Compound; Space group; System; Method; Remark; Result; experimental value
MoAs (molybdenum monoarsenide); #109; -; PBEsol; -; "density of states within about 0.2 eV of the Fermi level 0.704 states/eV per atom; mean Fermi velocity 3.466 10⁵ m/s"; -
ZrTa2; #139; -1.5% strain applied along the [001] axis; PBEsol; -; lowest optical phonon at the zone centre (negative if imaginary) 141.1 cm⁻¹; -
Hg2Sb2Te5; #164; (0001) plane strained biaxially by -2%; PBE+D3(BJ); -; "lattice constant a 4.233 Å; lattice constant c 16.95 Å; density 8.099 g/cm³; mean distance to the nearest neighbour 3.008 Å; shortest distance from Hg to its first shell of neighbours 2.995 Å; longest distance from Hg to its first shell of neighbours 3.038 Å"; -
ZnSnSi2O7; C2; -; PBE; -; volume 11.7 Å³/atom; -
HfNbGa4; Pmmm; -; PET-OMat-S (machine-learned potential); -; formation energy -0.20 eV/atom; -
CuAu-ordered Ga0.5Al0.5N; #115; -3% strain applied along the [001] axis; GW (G₀W₀@PBE); -; calculated band gap 4.18 eV; -
ordered In0.5Ga0.5Te; #23; pressurized to 4 GPa; r2SCAN; -; volume 27.4 Å³/atom; -
MoNbN2; #123; -; PBEsol; without LO-TO splitting; highest zone-center phonon 449 cm-1; -
ordered Hg0.5Zn0.5Se; #156; -; r2SCAN0; -; calculated smallest direct gap 1.584 eV; -
PbGeCO6; P2; -; HSE06; -; calculated smallest direct gap 2.510 eV; -
10H-SiC; P3m1; at 10 GPa; GLLB-SC; -; calculated smallest direct gap 4.449 eV; SiC (cubic, F-43m) at ambient pressure: smallest direct gap = 6.0 eV (300 K)
Pb6C5Ge; #157; -; r2SCAN+D3(BJ); -; calculated band gap 0.00 eV; -
MnCl2 (manganese dichloride); #225; -; PBE+D2; not the ground state; "largest spin moment on one atom 4.527 μB; energy relative to the R-3m structure 312.8 meV/atom"; -
SnSiO4; Cmmm; -; PBE; -; formation energy -1.85 eV/atom; -
orthorhombic TiNiSi; Pnma; -; BLYP; -; density of states within about 0.4 eV of the Fermi level 0.558 states/eV per atom; -
ZnTi2P2Cl2; #8; -; PBE; -; formation energy -0.86 eV/atom; -